Relaxed structures from a DFT study of interstitial O near the interface of amorphous Al2O3 on monolayer MoS2

They can include metastable forms and reference structures, such as a clean host or a free molecule. Learned potentials proposed many of the starting structures, and made any amorphous part.

A periodic cell (Al60H8Mo16O95S32, charge +2), relaxed in r2SCAN+rVV10:
211
Lattice="12.6898 0 0 0 10.9897 0 0 0 19.6064" pbc="T T T"
S 3.766 1.505 1.526
S 6.938 1.507 1.522
S 10.113 1.5 1.535
S 2.177 4.244 1.549
S 5.353 4.249 1.518
S 8.526 4.249 1.52
S 11.707 4.244 1.519
S 0.6 6.999 1.494
S 3.778 6.995 1.51
S 6.939 6.999 1.519
S 10.103 7.008 1.512
S 2.19 9.745 1.531
S 5.356 9.749 1.523
S 11.673 9.744 1.538
S 8.524 9.751 1.52
S 0.573 1.505 1.609
Mo 2.191 0.585 3.09
Mo 5.353 0.591 3.08
Mo 8.518 0.588 3.08
Mo 11.685 0.573 3.106
Mo 0.586 3.349 3.121
Mo 3.772 3.335 3.087
Mo 6.938 3.341 3.079
Mo 10.117 3.344 3.08
Mo 2.189 6.084 3.067
Mo 5.356 6.08 3.073
Mo 8.524 6.082 3.069
Mo 11.699 6.09 3.057
Mo 0.581 8.824 3.069
Mo 3.781 8.821 3.074
Mo 6.942 8.835 3.073
Mo 10.101 8.831 3.086
S 3.776 1.501 4.634
S 6.936 1.51 4.639
S 10.105 1.512 4.629
S 2.196 4.27 4.637
S 5.359 4.254 4.638
S 8.525 4.258 4.635
S 11.684 4.279 4.622
S 0.589 6.99 4.58
S 3.779 6.995 4.628
S 6.942 7.002 4.625
S 10.109 6.999 4.619
S 2.185 9.719 4.604
S 5.36 9.747 4.634
S 8.517 9.748 4.641
S 11.691 9.726 4.644
S 0.595 1.497 4.657
H 1.96 10.754 6.585
H 8.172 7.177 6.789
H 8.721 1.579 6.944
O 12.22 7.082 6.999
O 11.416 3.433 7.234
H 3.201 2.369 7.299
O 2.237 2.716 7.334
O 2.27 0.062 7.451
O 11.277 6.205 7.62
O 9.262 1.545 7.735
O 8.411 7.047 7.719
O 10.601 9.108 7.68
O 12.271 0.676 7.798
O 4.709 2.137 7.751
O 0.839 9.026 7.907
Al 11.012 1.952 7.983
O 6.685 4.642 7.976
O 3.933 4.908 8.016
O 1.089 5.383 8.096
Al 1.24 1.431 8.201
Al 10.1 7.562 8.212
Al 12.03 9.903 8.249
Al 12.188 4.541 8.317
Al 0.953 7.228 8.277
O 2.781 7.663 8.304
Al 5.304 3.684 8.383
Al 2.335 4.176 8.375
O 4.518 9.983 8.43
Al 2.563 9.518 8.482
Al 7.101 6.15 8.638
O 5.63 7.239 8.581
Al 5.152 0.711 8.68
Al 4.01 6.502 8.761
O 6.811 1.159 9.127
O 0.436 2.926 9.153
Al 8.554 1.485 9.423
Al 5.501 8.82 9.386
O 2.166 1.197 9.689
O 10.611 1.988 9.734
O 11.509 4.739 9.928
O 10.08 7.221 9.893
O 0.155 7.342 9.891
O 12.005 9.994 10.032
O 2.703 3.874 10.065
O 9.273 0.036 10.17
O 5.289 3.515 10.181
O 2.133 9.745 10.243
O 7.571 6.253 10.337
O 6.844 9.413 10.28
O 4.767 0.708 10.452
O 3.725 6.232 10.501
Al 1.638 2.618 10.601
O 7.977 2.618 10.676
Al 11.702 3.081 10.738
Al 11.506 6.35 10.732
Al 11.014 0.291 10.786
Al 3.07 0.269 10.941
Al 6.165 2 10.865
O 4.597 8.649 10.89
Al 0.535 8.86 10.877
Al 4.02 4.539 11.116
Al 8.175 10.132 11.162
Al 8.917 7.176 11.35
O 12.395 1.299 11.353
Al 3.401 7.602 11.635
O 0.519 3.388 11.794
Al 6.815 5.672 11.814
Al 5.577 9.99 11.792
O 9.158 8.859 11.863
O 6.979 0.228 12.025
O 2.506 1.755 12.087
Al 8.777 3.166 12.113
O 10.517 3.475 12.094
O 10.195 6.198 12.069
O 1.721 7.946 12.067
O 12.538 5.776 12.238
O 5.289 5.051 12.321
O 12.029 8.486 12.302
O 3.878 10.473 12.405
O 10.527 10.876 12.512
O 5.795 2.352 12.631
O 2.855 4.447 12.611
O 7.657 4.369 12.718
Al 0.649 1.677 12.846
O 7.721 6.85 12.772
Al 0.975 4.527 13.088
Al 10.899 4.948 13.094
Al 0.424 7.232 13.12
Al 10.549 9.176 13.09
O 8.727 1.845 13.243
O 6.156 9.057 13.211
O 3.965 7.189 13.319
Al 6.997 1.299 13.645
Al 3.15 2.77 13.603
O 1.317 0.108 13.672
Al 10.252 1.124 13.71
Al 6.031 3.881 13.711
Al 3.063 10.877 13.851
Al 3.354 5.651 14.025
O 11.943 1.617 14.081
O 1.422 2.932 14.112
Al 8.064 5.781 14.143
O 1.533 5.953 14.135
Al 4.862 8.435 14.197
O 12.146 4.42 14.303
O 9.596 4.855 14.328
O 4.277 3.946 14.491
O 9.411 8.697 14.503
O 3.655 1.347 14.646
O 12.063 7.218 14.65
O 6.792 2.671 14.847
O 6.502 5.313 14.84
Al 7.443 9.187 14.792
O 11.662 9.803 14.836
O 6.892 10.948 14.827
O 3.577 9.539 14.905
Al 0.183 0.055 15.024
O 9.748 0.497 15.235
Al 12.55 2.904 15.382
O 5.974 8.293 15.532
Al 0.011 5.718 15.665
O 3.604 5.93 15.833
O 8.414 6.628 15.757
Al 10.071 7.207 15.79
Al 12.502 8.451 15.951
Al 9.979 9.87 16.042
Al 9.871 4.419 16.057
O 0.468 1.352 16.224
O 10.769 2.892 16.241
O 1.084 9.729 16.182
Al 4.391 4.393 16.257
Al 4.035 1.498 16.396
O 10.969 5.754 16.408
O 0.637 4.189 16.473
Al 2.823 9.582 16.495
O 8.203 9.684 16.462
Al 6.977 2.817 16.611
Al 7.051 5.575 16.631
O 0.93 7.088 16.611
Al 7.021 0.084 16.668
Al 9.81 1.475 16.694
O 3.316 3.076 16.823
O 8.297 4.192 16.804
O 10.878 8.439 16.767
O 5.684 1.376 16.9
O 5.866 4.156 17.088
Al 2.591 6.677 17.125
O 2.979 0.251 17.19
O 8.118 1.503 17.16
Al 5.523 8.146 17.224
O 3.589 8.211 17.335
O 10.54 0.076 17.499
Al 1.316 0.816 17.644
Al 1.925 3.88 17.611
O 6.289 6.725 17.725
O 5.905 9.86 17.72
H 11.292 10.947 18.101
O 2.548 5.354 18.234
H 5.299 10.347 18.289
O 1.466 2.399 18.534
H 0.43 9.89 18.724
O 0.4 10.848 18.76
H 0.949 2.409 19.354

A periodic cell (Al60H8Mo16O95S32), relaxed in r2SCAN+rVV10:
211
Lattice="12.6898 0 0 0 10.9897 0 0 0 19.6064" pbc="T T T"
S 3.768 1.582 1.533
S 6.94 1.583 1.539
S 10.111 1.581 1.546
S 5.355 4.322 1.533
S 8.527 4.326 1.536
S 11.704 4.325 1.531
S 0.597 7.076 1.505
S 3.782 7.068 1.514
S 6.942 7.072 1.534
S 10.101 7.082 1.527
S 2.191 9.821 1.533
S 5.358 9.825 1.532
S 8.523 9.825 1.534
S 0.569 1.589 1.615
S 2.175 4.317 1.552
S 11.665 9.82 1.552
Mo 2.188 0.665 3.097
Mo 5.352 0.665 3.094
Mo 8.521 0.662 3.096
Mo 11.684 0.652 3.116
Mo 0.589 3.431 3.128
Mo 3.769 3.41 3.099
Mo 6.942 3.415 3.099
Mo 10.117 3.423 3.099
Mo 2.188 6.165 3.069
Mo 5.354 6.152 3.089
Mo 8.528 6.157 3.091
Mo 11.701 6.168 3.071
Mo 0.584 8.9 3.074
Mo 3.78 8.894 3.081
Mo 6.942 8.909 3.09
Mo 10.101 8.906 3.102
S 3.768 1.575 4.649
S 11.693 4.369 4.643
S 0.606 7.073 4.625
S 3.768 7.069 4.642
S 6.939 7.074 4.644
S 10.116 7.074 4.643
S 2.178 9.795 4.612
S 5.352 9.819 4.648
S 0.592 1.578 4.67
S 6.936 1.582 4.658
S 10.109 1.588 4.652
S 5.353 4.326 4.656
S 8.53 4.332 4.661
S 2.19 4.356 4.655
S 8.519 9.822 4.662
S 11.699 9.802 4.663
H 1.934 10.729 6.595
H 8.14 7.319 6.811
H 8.716 1.427 6.939
O 11.419 3.3 7.216
H 3.158 2.355 7.306
O 2.197 2.687 7.356
O 11.909 7.145 7.383
O 2.23 0.015 7.474
O 11.041 5.928 7.477
O 9.233 1.494 7.745
O 8.401 7.091 7.715
O 12.269 0.622 7.836
O 4.683 2.116 7.771
O 10.431 9.241 7.758
O 0.756 8.979 7.934
Al 10.989 1.86 7.98
O 6.628 4.645 7.979
O 3.861 4.887 8.026
O 0.99 5.36 8.047
Al 10.194 7.56 8.125
Al 1.219 1.393 8.231
Al 12.047 4.55 8.212
Al 0.847 7.191 8.309
O 2.715 7.63 8.316
Al 11.947 9.871 8.271
Al 5.25 3.68 8.375
Al 2.239 4.159 8.384
O 4.489 9.963 8.436
Al 2.485 9.47 8.487
Al 7.099 6.161 8.588
O 5.591 7.221 8.573
Al 5.123 0.685 8.684
Al 3.964 6.486 8.752
O 6.787 1.132 9.137
O 0.451 2.857 9.206
Al 8.531 1.449 9.419
Al 5.472 8.799 9.375
O 2.206 1.166 9.698
O 10.615 1.941 9.736
O 10.134 7.177 9.836
O 11.535 4.694 9.904
O 0.208 7.288 9.988
O 2.674 3.883 10.074
O 11.985 9.949 10.068
O 9.256 0.028 10.197
O 5.258 3.488 10.177
O 7.577 6.232 10.295
O 6.819 9.396 10.267
O 2.114 9.71 10.263
O 4.776 0.66 10.474
O 3.707 6.227 10.507
Al 1.663 2.585 10.609
O 7.97 2.605 10.658
Al 11.745 3.04 10.691
Al 11.514 6.299 10.703
Al 11.006 0.268 10.79
Al 6.156 1.988 10.847
Al 3.071 0.221 10.945
O 4.586 8.633 10.892
Al 0.524 8.838 10.907
Al 4.01 4.534 11.107
Al 8.158 10.094 11.143
Al 8.949 7.136 11.263
O 12.4 1.252 11.369
Al 3.385 7.597 11.638
O 0.533 3.345 11.813
Al 6.833 5.65 11.778
O 9.156 8.818 11.81
Al 5.574 9.979 11.773
O 6.988 0.199 12.027
O 10.201 6.158 12.036
O 2.526 1.73 12.099
Al 8.799 3.14 12.084
O 10.54 3.44 12.066
O 1.72 7.946 12.126
O 5.304 5.034 12.299
O 12.536 5.739 12.257
O 12.022 8.465 12.341
O 3.875 10.435 12.415
O 10.524 10.84 12.522
O 5.804 2.331 12.618
O 2.86 4.434 12.617
O 7.675 4.345 12.688
O 7.747 6.824 12.727
Al 0.651 1.653 12.85
Al 10.505 9.133 13.036
Al 0.981 4.497 13.097
Al 10.918 4.91 13.067
Al 0.411 7.206 13.137
O 8.745 1.825 13.224
O 6.169 9.037 13.191
O 3.972 7.172 13.317
Al 7.013 1.278 13.627
Al 3.163 2.749 13.604
O 1.326 0.088 13.679
Al 10.262 1.097 13.71
Al 6.048 3.865 13.691
Al 3.07 10.858 13.857
Al 3.358 5.637 14.02
O 11.953 1.591 14.09
O 1.438 2.908 14.124
Al 8.091 5.762 14.1
O 1.531 5.925 14.15
Al 4.878 8.422 14.181
O 12.153 4.385 14.31
O 9.616 4.823 14.304
O 4.293 3.929 14.484
O 9.417 8.687 14.471
O 3.668 1.327 14.649
O 12.053 7.191 14.675
O 6.811 2.652 14.826
O 6.53 5.297 14.806
Al 7.459 9.173 14.776
O 6.899 10.933 14.815
O 3.611 9.53 14.91
O 11.666 9.798 14.907
Al 0.209 0.023 15.043
O 9.742 0.482 15.23
Al 12.563 2.875 15.388
O 5.992 8.278 15.515
Al 0.021 5.687 15.673
O 8.445 6.603 15.718
O 3.62 5.918 15.817
Al 10.108 7.168 15.767
Al 9.884 4.384 16.035
Al 12.51 8.434 15.981
Al 10.003 9.847 16.03
O 1.127 9.683 16.148
O 0.492 1.33 16.233
O 10.78 2.86 16.243
Al 4.391 4.377 16.255
Al 4.05 1.476 16.398
O 10.98 5.71 16.41
O 8.218 9.662 16.441
O 0.65 4.16 16.481
Al 2.853 9.564 16.498
Al 6.989 2.793 16.591
Al 7.071 5.552 16.593
O 0.938 7.056 16.622
Al 7.036 0.06 16.655
Al 9.823 1.441 16.698
O 3.326 3.052 16.813
O 8.309 4.166 16.775
O 10.87 8.396 16.773
O 5.701 1.356 16.885
O 5.88 4.134 17.054
Al 2.609 6.66 17.115
O 2.992 0.232 17.195
O 8.128 1.481 17.152
Al 5.546 8.117 17.208
O 3.611 8.186 17.325
O 10.547 0.04 17.493
Al 1.942 3.858 17.62
Al 1.337 0.81 17.661
O 6.308 6.691 17.687
O 5.92 9.83 17.702
H 11.315 10.886 18.076
O 2.597 5.328 18.204
H 5.397 10.275 18.377
O 1.493 2.386 18.54
O 0.35 10.834 18.685
H 0.573 9.971 19.033
H 1.045 2.366 19.406

A periodic cell (Al60H8Mo16O95S32, charge +1, net moment 1 μB), relaxed in r2SCAN+rVV10:
211
Lattice="12.6898 0 0 0 10.9897 0 0 0 19.6064" pbc="T T T"
S 6.637 1.619 1.42
S 9.831 1.612 1.424
S 8.228 4.333 1.373
S 11.437 4.329 1.387
S 5.052 4.364 1.426
S 0.357 7.132 1.378
S 3.488 7.117 1.43
S 6.614 7.128 1.386
S 9.824 7.126 1.374
S 5.056 9.866 1.44
S 8.21 9.887 1.383
S 11.423 9.89 1.411
S 0.299 1.628 1.52
S 3.484 1.621 1.453
S 1.891 4.363 1.472
S 1.93 9.863 1.465
Mo 8.201 6.177 2.901
Mo 11.455 6.183 2.896
Mo 9.819 8.997 2.922
Mo 1.906 0.708 3.018
Mo 5.07 0.707 2.999
Mo 8.227 0.706 2.969
Mo 11.405 0.696 3.008
Mo 0.302 3.468 3.03
Mo 3.485 3.452 3.01
Mo 6.654 3.451 2.97
Mo 9.827 3.464 2.954
Mo 1.903 6.21 2.984
Mo 5.069 6.199 2.98
Mo 0.3 8.943 2.968
Mo 3.498 8.931 3.008
Mo 6.66 8.945 2.967
S 9.831 7.11 4.31
S 6.661 1.629 4.542
S 9.809 1.642 4.526
S 5.083 4.369 4.548
S 8.242 4.387 4.506
S 11.387 4.416 4.514
S 0.29 7.109 4.514
S 6.678 7.106 4.515
S 1.883 9.834 4.528
S 11.393 9.839 4.534
S 8.248 9.86 4.519
S 0.302 1.624 4.579
S 3.498 1.619 4.563
S 1.901 4.391 4.567
S 3.492 7.1 4.558
S 5.091 9.856 4.551
O 9.825 7.093 5.787
H 1.975 10.618 6.583
H 8.435 6.927 6.895
H 9.148 2.118 7.123
H 3.279 2.358 7.305
O 2.301 2.663 7.338
O 11.431 3.569 7.322
O 2.34 10.916 7.429
O 12.41 0.675 7.829
O 4.759 2.062 7.779
O 11.717 6.647 7.758
O 10.588 9.217 7.776
O 9.538 1.708 7.901
O 8.504 6.954 7.864
O 0.807 8.935 7.875
O 6.689 4.58 8.054
O 3.899 4.814 8.115
Al 12.051 4.945 8.127
O 1.123 5.379 8.064
Al 1.409 1.335 8.201
Al 11.357 2.1 8.214
Al 10.249 7.571 8.212
Al 12.082 9.928 8.248
Al 0.821 7.182 8.329
O 2.771 7.602 8.339
Al 5.291 3.627 8.422
Al 2.245 4.086 8.459
Al 2.59 9.408 8.488
O 4.584 9.913 8.463
O 5.643 7.154 8.631
Al 5.207 0.637 8.703
Al 7.143 6.094 8.688
Al 3.992 6.436 8.793
O 6.876 1.1 9.126
O 0.524 2.774 9.178
Al 8.585 1.443 9.406
Al 5.571 8.749 9.408
O 2.397 1.124 9.66
O 11.612 4.881 9.866
O 10.155 7.281 9.938
O 10.925 1.97 9.975
O 0.301 7.356 10.038
O 12.086 9.962 10.044
O 9.401 0.075 10.187
O 5.279 3.405 10.218
O 2.648 3.79 10.157
O 6.934 9.372 10.281
O 2.21 9.686 10.259
O 7.632 6.224 10.385
O 4.903 0.585 10.511
Al 1.643 2.412 10.632
O 3.735 6.176 10.55
O 8.053 2.596 10.665
Al 11.776 3.349 10.715
Al 11.203 0.32 10.833
Al 11.575 6.459 10.778
Al 6.236 1.948 10.887
O 4.697 8.585 10.931
Al 3.183 0.181 10.966
Al 0.652 8.874 10.951
Al 4.026 4.466 11.128
Al 8.278 10.131 11.123
O 0.186 0.93 11.392
Al 8.977 7.186 11.362
Al 3.478 7.563 11.673
O 0.509 3.235 11.837
Al 5.68 9.961 11.789
Al 6.868 5.657 11.853
O 9.216 8.874 11.897
O 7.097 0.201 12.03
O 2.635 1.688 12.139
Al 8.861 3.158 12.098
O 10.574 3.586 12.06
O 10.292 6.277 12.138
O 1.823 7.961 12.176
O 5.348 4.986 12.323
O 12.622 5.717 12.262
O 12.11 8.447 12.339
O 3.966 10.391 12.442
O 10.679 10.865 12.525
O 5.902 2.303 12.656
O 7.737 4.347 12.733
O 2.908 4.386 12.653
O 7.787 6.833 12.807
Al 0.814 1.551 12.932
Al 1.041 4.442 13.109
Al 10.98 4.985 13.131
Al 10.617 9.145 13.083
O 8.858 1.836 13.236
Al 0.518 7.184 13.154
O 6.25 9.038 13.229
O 4.061 7.136 13.353
Al 3.255 2.719 13.627
Al 10.354 1.083 13.737
Al 7.118 1.266 13.653
Al 6.123 3.837 13.724
O 1.458 0.038 13.797
Al 3.198 10.827 13.9
Al 3.431 5.6 14.045
O 12.047 1.567 14.088
O 1.518 2.869 14.142
Al 8.144 5.758 14.164
O 1.605 5.887 14.164
Al 4.963 8.393 14.209
O 12.223 4.366 14.322
O 9.681 4.845 14.354
O 4.372 3.9 14.511
O 9.511 8.658 14.515
O 3.779 1.307 14.679
O 12.149 7.164 14.68
Al 7.536 9.155 14.791
O 7 10.921 14.838
O 6.911 2.636 14.859
O 6.587 5.273 14.857
O 11.755 9.759 14.898
O 3.698 9.494 14.957
Al 0.292 10.969 15.102
O 9.828 0.45 15.244
Al 12.632 2.852 15.399
O 6.079 8.249 15.543
Al 0.107 5.664 15.684
O 3.689 5.882 15.848
O 8.5 6.591 15.784
Al 10.162 7.154 15.809
Al 12.589 8.391 15.996
Al 9.959 4.374 16.074
Al 10.074 9.82 16.059
O 10.851 2.841 16.246
O 1.179 9.661 16.241
O 0.546 1.311 16.258
Al 4.478 4.349 16.279
Al 4.133 1.453 16.431
O 11.062 5.701 16.433
O 0.725 4.134 16.491
Al 2.923 9.537 16.536
O 8.296 9.64 16.471
Al 7.071 2.771 16.625
Al 7.14 5.528 16.648
O 1.02 7.028 16.639
Al 7.117 0.037 16.681
Al 9.897 1.422 16.709
O 3.407 3.028 16.846
O 8.388 4.149 16.823
O 10.959 8.38 16.799
O 5.784 1.331 16.918
O 5.957 4.104 17.1
Al 2.688 6.632 17.145
O 3.062 0.212 17.222
O 8.211 1.458 17.179
Al 5.621 8.097 17.233
O 3.685 8.16 17.361
O 10.623 0.026 17.511
Al 2.016 3.835 17.632
Al 1.405 0.787 17.676
O 6.365 6.667 17.735
O 5.998 9.809 17.729
H 11.401 10.906 18.088
O 2.658 5.303 18.241
H 5.442 10.267 18.369
O 1.551 2.364 18.557
O 0.407 10.835 18.729
H 0.499 9.882 18.786
H 0.967 2.386 19.336

A periodic cell (Al60H8Mo16O95S32), relaxed in r2SCAN+rVV10:
211
Lattice="12.6898 0 0 0 10.9897 0 0 0 19.6064" pbc="T T T"
S 3.856 0.943 1.449
S 7.009 0.937 1.415
S 10.202 0.931 1.416
S 11.81 3.649 1.38
S 5.423 3.685 1.423
S 8.6 3.65 1.366
S 3.859 6.441 1.427
S 6.984 6.45 1.382
S 10.196 6.447 1.364
S 0.73 6.455 1.374
S 5.428 9.188 1.436
S 8.584 9.205 1.38
S 11.794 9.209 1.404
S 0.673 0.954 1.514
S 2.264 3.688 1.469
S 2.303 9.186 1.458
Mo 10.2 2.782 2.948
Mo 8.573 5.496 2.893
Mo 11.826 5.504 2.89
Mo 10.193 8.314 2.921
Mo 2.278 0.031 3.014
Mo 5.442 0.028 2.997
Mo 8.601 0.025 2.965
Mo 11.778 0.018 2.999
Mo 0.673 2.79 3.026
Mo 3.856 2.774 3.008
Mo 7.026 2.769 2.966
Mo 2.275 5.534 2.982
Mo 5.441 5.52 2.977
Mo 0.672 8.267 2.963
Mo 3.87 8.254 3.006
Mo 7.033 8.267 2.965
S 10.2 6.424 4.305
S 7.035 0.948 4.54
S 10.183 0.96 4.524
S 5.455 3.689 4.546
S 8.616 3.705 4.501
S 11.758 3.737 4.511
S 0.659 6.433 4.511
S 7.052 6.426 4.511
S 2.253 9.158 4.528
S 8.622 9.18 4.52
S 11.768 9.164 4.532
S 0.672 0.945 4.577
S 3.868 0.94 4.564
S 2.271 3.714 4.567
S 3.864 6.423 4.557
S 5.462 9.178 4.551
O 10.186 6.372 5.781
H 2.307 9.978 6.592
H 8.803 6.282 6.889
H 9.509 1.526 7.139
H 3.627 1.724 7.304
O 2.654 2.023 7.348
O 11.793 2.937 7.338
O 2.692 10.278 7.428
O 10.936 8.576 7.71
O 0.074 0.04 7.848
O 5.123 1.427 7.791
O 12.075 6.013 7.771
O 9.892 1.093 7.908
O 8.855 6.325 7.858
O 1.154 8.303 7.891
O 7.035 3.95 8.054
O 4.242 4.172 8.138
Al 12.407 4.315 8.14
O 1.48 4.743 8.085
Al 1.766 0.691 8.215
Al 11.714 1.464 8.222
Al 10.607 6.966 8.2
Al 1.168 6.55 8.339
O 3.126 6.97 8.337
Al 12.395 9.277 8.255
Al 5.64 2.995 8.432
Al 2.58 3.433 8.492
Al 2.927 8.772 8.489
O 4.947 9.286 8.463
O 5.99 6.518 8.633
Al 5.567 0.005 8.716
Al 7.496 5.466 8.678
Al 4.336 5.799 8.8
O 7.237 0.477 9.147
O 0.903 2.152 9.187
Al 8.953 0.821 9.415
Al 5.924 8.117 9.404
O 2.77 0.49 9.665
O 11.974 4.248 9.881
O 10.512 6.648 9.931
O 11.306 1.344 9.985
O 12.429 9.306 10.041
O 0.667 6.719 10.054
O 5.643 2.777 10.228
O 3.009 3.14 10.184
O 9.774 10.451 10.19
O 7.29 8.751 10.268
O 2.579 9.046 10.263
O 7.985 5.595 10.377
O 5.267 10.932 10.527
O 4.081 5.552 10.56
Al 1.989 1.754 10.658
O 8.422 1.983 10.665
Al 12.156 2.718 10.731
Al 11.932 5.833 10.774
Al 11.635 10.685 10.84
Al 6.606 1.322 10.891
O 5.062 7.956 10.933
Al 0.992 8.263 10.941
Al 3.536 10.532 10.973
Al 4.38 3.838 11.136
Al 8.638 9.515 11.099
Al 9.333 6.557 11.343
O 0.596 0.305 11.407
Al 3.824 6.953 11.672
Al 7.228 5.03 11.848
Al 6.04 9.347 11.777
O 0.884 2.641 11.857
O 9.56 8.249 11.876
O 7.464 10.574 12.021
Al 9.232 2.537 12.098
O 10.945 2.962 12.071
O 10.643 5.655 12.138
O 3.016 1.066 12.162
O 2.173 7.352 12.189
O 5.71 4.362 12.326
O 0.283 5.109 12.282
O 12.459 7.829 12.35
O 4.321 9.751 12.451
O 11.055 10.241 12.527
O 6.276 1.683 12.66
O 8.106 3.727 12.731
O 3.271 3.78 12.67
O 8.144 6.213 12.796
Al 1.168 0.937 12.938
Al 10.949 8.518 13.042
Al 1.405 3.834 13.116
Al 11.348 4.368 13.131
O 9.227 1.213 13.234
Al 0.868 6.578 13.164
O 6.618 8.428 13.221
O 4.42 6.526 13.353
Al 7.49 0.649 13.65
Al 3.614 2.105 13.639
Al 10.725 0.459 13.737
Al 6.49 3.218 13.726
O 1.825 10.419 13.823
Al 3.562 10.221 13.903
Al 3.792 4.992 14.048
O 12.41 0.953 14.106
O 1.883 2.256 14.159
Al 8.515 5.141 14.153
O 1.963 5.279 14.179
Al 5.326 7.79 14.198
O 12.587 3.753 14.336
O 10.049 4.226 14.356
O 4.742 3.283 14.518
O 9.88 8.054 14.499
O 4.151 0.694 14.689
O 12.502 6.556 14.7
Al 7.905 8.541 14.783
O 7.364 10.306 14.835
O 7.285 2.019 14.859
O 6.961 4.657 14.853
O 4.072 8.89 14.965
O 12.125 9.158 14.958
Al 0.666 10.36 15.126
O 10.189 10.829 15.246
Al 0.314 2.24 15.407
O 6.445 7.637 15.532
Al 0.476 5.05 15.692
O 4.056 5.269 15.85
O 8.875 5.982 15.769
Al 10.544 6.532 15.799
Al 0.263 7.785 16.021
Al 10.33 3.755 16.075
Al 10.45 9.204 16.055
O 0.919 0.703 16.277
O 11.22 2.224 16.259
Al 4.843 3.736 16.283
O 1.56 9.043 16.26
Al 4.503 0.839 16.438
O 11.43 5.079 16.442
O 1.095 3.522 16.504
Al 3.301 8.926 16.544
O 8.665 9.024 16.462
Al 7.441 2.156 16.625
Al 7.513 4.915 16.637
Al 10.267 0.804 16.713
O 1.385 6.414 16.652
Al 7.488 10.412 16.677
O 8.757 3.536 16.821
O 11.313 7.755 16.811
O 6.155 0.718 16.919
O 3.776 2.413 16.855
O 6.326 3.491 17.096
Al 3.056 6.019 17.148
O 8.579 0.843 17.18
Al 5.992 7.481 17.223
O 3.437 10.589 17.234
O 4.059 7.543 17.362
O 10.984 10.397 17.518
Al 2.385 3.219 17.643
Al 1.778 0.169 17.69
O 6.74 6.053 17.723
O 6.367 9.192 17.721
H 11.767 10.282 18.088
O 3.036 4.687 18.241
H 5.832 9.639 18.386
O 1.925 1.747 18.568
O 0.767 10.213 18.723
H 0.889 9.27 18.838
H 1.356 1.764 19.358
